crystal, symmetry, theory, remark, result, measured
ZrNbO4, C2/m, HSE06, -, computed minimum direct band gap 1.35 eV, -
Sr3Al2As4, C2/c, HSE06, -, computed minimum direct band gap 1.78 eV, -
SrCa(O2)2, C2/m, r²SCANh, -, computed minimum direct band gap 4.49 eV; mass per unit volume 4.12 g cm⁻³; decomposition energy ΔE_d (compound minus competing phases) 54 meV/atom, -
dolomite-type SrSn(BO3)2, R-3, HSE06, -, computed minimum direct band gap 6.29 eV; computed band-gap energy (incl. SOC) 5.77 eV, -
SnO2, Fdd2, HSE06, -, computed minimum direct band gap 3.79 eV, SnO2 (P42/mnm): band gap = 3.6 eV (bulk)
La2Pt2O7, Fd-3m, HSE06, -, computed minimum direct band gap 2.95 eV; mass per unit volume 8.98 g cm⁻³; decomposition energy ΔE_d (compound minus competing phases) -39 meV/atom, -
Ce(AsO4)F, Pnma, HSE06, -, computed minimum direct band gap 3.29 eV, -
Gd3BiO3, C2/m, HSE06, -, computed minimum direct band gap 0.96 eV, -
MgB9N, R-3m, HSE06, -, computed minimum direct band gap 2.45 eV; mass per unit volume 2.62 g cm⁻³; decomposition energy ΔE_d (compound minus competing phases) -64 meV/atom, "density = 2.57 g/cm³ (trigonal, X-ray density from lattice parameters)"
bixbyite indium oxide, Ia-3, r²SCANh, -, computed minimum direct band gap 2.49 eV; mass per unit volume 7.11 g cm⁻³; decomposition energy ΔE_d (compound minus competing phases) -537 meV/atom, "band gap = 2.8 eV (cubic), density = 7.2 g/cm³"
SrCrReO6, P312, HSE06, -, computed minimum direct band gap 2.44 eV, -
PaCl5, C2/c, HSE06, -, computed minimum direct band gap 3.79 eV, -
AgMnInTe3, I-42d, r²SCAN, -, computed minimum direct band gap 1.20 eV, -
copper(II) gallate (CuGa2O4), I4_1/amd, r²SCAN+U, -, computed minimum direct band gap 1.68 eV, -
NaCdCl3, Pnma, HSE06, -, computed minimum direct band gap 4.52 eV, -
Zn2Ge3O8, P4_332, r²SCAN0, -, computed minimum direct band gap 6.05 eV; mass per unit volume 5.83 g cm⁻³; decomposition energy ΔE_d (compound minus competing phases) 9 meV/atom, "density = 5.72 g/cm³ (ordered spinel, X-ray density)"
cesium tetrabromogallate (CsGaBr4), Pnma, HSE06, -, computed minimum direct band gap 4.75 eV, -
Cu2CdGeTe2S2, C2, HSE06, -, computed minimum direct band gap 1.05 eV, -
BaSrMgWO6, F-43m, HSE06, -, computed minimum direct band gap 4.40 eV; computed band-gap energy (incl. SOC) 4.32 eV, -
NaSnSbTe3, P3m1, HSE06, -, computed minimum direct band gap 0.81 eV; mass per unit volume 5.60 g cm⁻³; decomposition energy ΔE_d (compound minus competing phases) 7 meV/atom, -
rutile-type PdF2, P42/mnm, HSE06, -, computed minimum direct band gap 3.23 eV, -
CsSbSe2, P21/c, HSE06, -, computed minimum direct band gap 2.19 eV, -
beta-arsenic telluride, -, HSE06, -, computed minimum direct band gap 0.56 eV, As2Te3 (C2/m): band gap = 1.0 eV (298 K)
orthorhombic indium molybdate, -, PBE0, -, computed minimum direct band gap 6.43 eV; computed band-gap energy (incl. SOC) 6.40 eV; mass per unit volume 3.68 g cm⁻³; decomposition energy ΔE_d (compound minus competing phases) -85 meV/atom, -
CuC4N2H4Cl2, C2/m, HSE06, -, computed minimum direct band gap 3.36 eV, -
PaVO5, C2/c, HSE06, -, computed minimum direct band gap 4.47 eV; computed band-gap energy (incl. SOC) 4.29 eV, -
Zr3GeO8, I-42m, HSE06, -, computed minimum direct band gap 5.93 eV; computed band-gap energy (incl. SOC) 5.72 eV, -
Cu2CdSnSeS3, Cm, HSE06+D3, -, computed minimum direct band gap 1.16 eV; mass per unit volume 5.19 g cm⁻³; decomposition energy ΔE_d (compound minus competing phases) 2 meV/atom, -
CsTm2Cu3Se5, Cmcm, HSE06, 4f levels left out, computed minimum direct band gap 2.26 eV, -
MgCd2ZnSe4, I-42m, HSE06, -, computed minimum direct band gap 2.19 eV, -
Suzuki-type Na6MgCl8, -, HSE06, -, computed minimum direct band gap 6.57 eV; mass per unit volume 2.08 g cm⁻³; decomposition energy ΔE_d (compound minus competing phases) -7 meV/atom, -
Sr3Fe2O5, Immm, HSE06, -, computed minimum direct band gap 2.34 eV; computed band-gap energy (incl. SOC) 2.15 eV; mass per unit volume 5.21 g cm⁻³; decomposition energy ΔE_d (compound minus competing phases) 0 meV/atom, -